Calculated properties

| Compound | Symmetry | System | Theory | Result |
|---|---|---|---|---|
| Nb5Ru6Pt | Immm | (001) surface, 6.3 Å film | HISS | calculated band gap 0.00 eV |
| MoNb₂Te₆ | #12 | 2D form, layer number N = 1 | r2SCAN+D3(BJ) | cleavage energy 0.45 J/m2 |
| Cr₂W₃ | #123 | (101)-oriented surface, t_film = 11.9 Å | GGA-PBEsol | density of states within about 0.2 eV of the Fermi level 0.794 states/eV per atom; spin polarisation near the Fermi level 1.05 %; largest spin moment on one atom 2.080 μB |
| Mn2GaB2 | Cmmm | - | GGA-PBEsol | volume 9.1 Å³/atom |